Computed values

Compound  System  Functional  Remark  Result
H interstitial near the Si(001) interface with Si4O5N2  0.4 Å into the Si from interface 2, bonded to 1 Si at charge +1, bonded to 1 Si at charge -1  r2SCAN meta-GGA  one site in one model; the same calculation in HSE06 missed its lab check  trap energy E_T − E_V for the +1/0 transition, referenced to the Si valence band 0.49 eV
regular Si-Si bond with added F near the interface of nitrided SiO2 on Si(001)  d_int = 1.2 Å (in Si, from interface #1)  HISS  one site in one model; the same calculation in HSE06 missed its lab check  trap energy E_T − E_V for the +1/-1 transition, referenced to the Si valence band 1.15 eV